Simulation summary

- V7NbB8 [#5]: r2SCAN+D3(BJ) (remark: doubtful: it includes the strain energy of another functional's geometry) energy of mixing from VB and NbB in the I41/amd structure 33.27 meV/atom
- IrTiSc [#62]: HSE12s density of states within about 0.4 eV of the Fermi level 0.752 states/eV per atom
- CuFeZr3 [#12]: MS-B86bl theoretical band gap 0.00 eV
- Al6Ge5 [R-3c], As substituting for Ge (6-fold site), 1 in 30: PBEsol+D3(BJ) (remark: doubtful: it includes the strain energy of another functional's geometry) substitution energy 0.09 eV
- (100) Cu2PtCo surface [#119], 7.4 Å thick film: PBEsol density of states within about 0.2 eV of the Fermi level 1.011 states/eV per atom, spin polarisation near the Fermi level -66.16 %, largest spin moment on one atom 1.892 μB
- Al3Ga3P4As2 [#156]: HSE06 theoretical widest gap near the Fermi level 2.138 eV, theoretical gap between filled and empty levels 2.138 eV
- (11-20) HgCaBr2 surface [#166], 18.7 Å thick film: HSE12s+SOC (remark: doubtful: the result may owe much to the strain of another method's geometry) electron affinity 2.55 eV
- Sn3GaOs8W4 [#139]: PBEsol density of states within about 0.4 eV of the Fermi level 0.720 states/eV per atom
- AgCuLiCsBr4 [#5]: MACE-MPA-0+D3(BJ) (machine-learned potential) volume 31.4 Å³ per atom
- In2Ga5PAs6 [R3m], neutral In vacancy (site 2 of 2), 42-atom cell: r2SCAN+D3(BJ)-ATM (remark: doubtful: the moment doesn't fit the electron count, so bands are partly filled on this k-mesh) net spin moment of the cell 0.775 μB, largest spin moment on one atom 0.224 μB
- double perovskite LaMgNaTeO6, vanadium-for-Te substitution, 1 out of 4: r²SCAN lattice constant a 5.534 Å, lattice constant b 5.504 Å, lattice constant c 7.848 Å, mean distance from the doped site to its 6 nearest neighbours 1.915 Å, change in volume per atom -0.977 %
- ZrIn2Br6 [#148]: r2SCAN+rVV10 volume 31.9 Å³ per atom